DFT results

With r2SCAN+rVV10, we obtain for IrSbAs in No. 14 a formation energy per atom of -0.42 eV per atom.
With r2SCAN+U, we obtain for Cs3MoO4 in No. 62 a formation energy per atom of -1.93 eV per atom.
With r²SCAN, we obtain for Mn2FeC in No. 14 a formation energy per atom of 0.06 eV per atom.
Calculations on TiMo2Si6 in No. 69 with r²SCAN yield a formation energy per atom of -0.43 eV per atom.